Computed values

crystal	symmetry	case	method	phonon-limited basal-plane resistivity at room temperature [uOhm cm]	ρ_ph(300 K) along c [uOhm cm]	λ_e-ph	electron MFP at room temperature [nm]
Ag2Pd3Sn2 intermetallic	R3m, #160	fixed Mg2Pd3Sn2 cell	r2SCAN	8.696	21.95	0.264	13.97
ZrNi5As	P4/mmm	-	r2SCAN	36.77	34.48	0.194	8.246
LaRh2SiAs	I4mm, #107	-	r2SCAN	65.82	31.63	0.587	4.525
Li5Cu3 intermetallic	P4/mmm, #123	-	r2SCAN	7.614	17.76	0.445	9.729
TiNb4 intermetallic	R-3m, #166	-	r2SCAN	51.84	59.01	1.502	1.530
LaCa4Mg intermetallic	P4/mmm, #123	fixed SrCa4Mg cell	PBEsol	64.15	201.6	0.794	3.507
Zr3N2S	P6_3/mmc, #194	-	r2SCAN	50.62	45.12	0.436	5.370
CaTaIr intermetallic	P4/nmm, #129	fixed CaHfIr cell	PBEsol	11.32	69.31	0.206	10.74
barium aluminum silicide BaAl3Si	I4mm, #107	fixed BaGa3Si cell	r2SCAN	13.74	60.17	0.310	12.09
tantalum molybdenum vanadium carbide Ta2Mo3VC3	P3m1, #156	-	r2SCAN	28.80	42.30	0.441	4.545
titanium oxide Ti6O	P-31m, #162	-	r2SCAN	91.94	41.71	0.394	3.037
WMoPt2	I4/mmm	-	r2SCAN	32.27	23.88	0.636	4.605